Simulation summary

bare Cu(111), reaction Hf(NMe2)4 → C8H23HfN4* + H* (by C-H scission; Hf(NMe2)4 = tetrakis(dimethylamido)hafnium) at a full inhibitor layer of HCOOH (bound by HCOOH → CHO2* + ½ H2; 6.7 per nm²), 1.48 nm² cell / optB88-vdW//r²SCAN+rVV10 (remark: not checked against measurements; an unconfirmed saddle; the inhibitors move aside, over an unknown barrier) / transition-state energy (relative to the separated reactants) -0.59 eV / activation barrier (from the adsorbed state) 0.56 eV
hydroxylated monoclinic ZrO2(-111), with 4.5 bridging OH per nm², reaction MoCl5 → MoCl4* + Cl* at a full inhibitor layer of butylphosphonic acid (bound by BuPO3H2 + OH* → PC4H10O3* + H2O; 4.5 per nm²), less one molecule per cell,, 1.33 nm² cell / optB88-vdW//r²SCAN+rVV10 (remark: not checked against measurements; an unconfirmed saddle; the reference layer relaxed to a lower form) / transition-state energy (relative to the separated reactants) 0.78 eV / activation barrier (from the adsorbed state) 1.69 eV / shift of the transition-state energy by the inhibitor (inhibited less uninhibited surface, each at its best site) 3.50 eV